Within DFT-HSE06, the (100) surface of Y2VO4(PO4) [I-4m2] (O termination above O and Y2VO4P, from the bulk band edges) is found to have an electron affinity of 4.0 eV.

Oxygen substituting for phosphorus neighboring the hydrogen interstitial in zinc-blende GaP was studied in DFT-HSE06 (remark: at or just beyond a band edge in HSE06), where its transition level above valence band (0/-2) equals 2.24 eV and its transition level below conduction band (0/-2) equals 0.00 eV.

The (001) surface of YMgScSe4 (yttrium magnesium scandium selenide) [Imma] (half a plane of Mg termination above Sc2Se4, from the bulk band edges) was studied in r2SCAN+rVV10, where its electron affinity equals 4.5 eV.

Within DFT-r2SCAN, a dilute Zn solute in TiGeSi [C2/c] (remark: it replaces Si) is found to have a heat of solution at saturation of 0.46 eV and a change of volume of 3.8 Å³ per solute atom.

The (110) surface of HfTeO5 [C2/c] (O termination above O, O and Hf, from the bulk band edges) was studied in DFT-r2SCAN, where its ionization energy equals 7.8 eV.

The (010) surface of orthorhombic antiperovskite Ba3SiO (half a plane of Ba termination above BaSi, from the bulk band edges) was studied in DFT-HSE06, where its electron affinity equals 1.6 eV.

Within DFT-r2SCAN, boron interstitial migration in anatase TiO2 (+3 charge state) is found to have a migration barrier (in all three dimensions) of 1.16 eV.

A dilute Al solute in CaIrO3 [Cmcm] was studied in DFT-r2SCAN (remark: it replaces Ir; with a chemical potential of -0.12 eV for the replaced atom), where its heat of solution from its element equals -5.64 eV.

A random alloy of NixMn1−xWO4 (x = 0.25) [P2/c] was studied in r2SCAN+U, where its formation energy equals -2.2 eV/atom.

Antisite thorium on the copper sublattice in TlCuThSe3 (thallium copper thorium selenide) [Cmcm] was studied in r2SCAN+rVV10 with HSE06 band edges, where its zero phonon line (electron capture at charge +3) equals 1.30 eV, its relaxation energy (electron capture at charge +3) equals 0.37 eV, its mean phonon energy (electron capture at charge +3) equals 16 meV, its lower bound on the Huang Rhys factor (electron capture at charge +3) equals 23.4, its classical barrier to nonradiative capture (electron capture at charge +3) equals 0.58 eV and its emission peak if radiative (electron capture at charge +3) equals 0.93 eV.

Fe on Ga's site next to interstitial Ga in wurtzite GaN [P63mc] was studied in DFT-HSE06 (remark: Fe_Ga–Ga_i(+2) has rearranged away from the named sites), where its binding energy (positive if they attract) (Fermi level at mid-gap) equals 2.81 eV.

The (10-10) surface of stillwellite-type SrBPO5 (O (out of SrPO) termination above O, SrP (out of SrPO) and O) was studied in DFT-r2SCAN, where its outer atoms move out from slab middle (O) equals -0.18 Å.

The (101) surface of KSmF4 [Pnma] (ending in F over half a plane of F, K, half a plane of F and Sm, from the bulk band edges) was studied in DFT-r2SCAN (remark: 4f levels left out), where its electron affinity equals 0.0 eV.

Promethium substituting for copper in CuZn2AlSe4 (copper zinc aluminum selenide) [I-42m] (growth conditions giving the lowest defect formation energy) was studied in r2SCAN with HSE06 band edges, where its formation energy with Fermi level in mid gap equals 3.05 eV.

Within DFT-HSE06, Ca3Sb2Te2S4 [R-3m] is found to have a calculated layer band gap of 1.96 eV.

Within r2SCAN with HSE06 band edges, interstitial H in CaAs2O6 [P-31m] (remark: further charges may be stable) is found to have a transition level above valence band (+1/-1) of 4.75 eV and a transition level below conduction band (+1/-1) of 0.96 eV.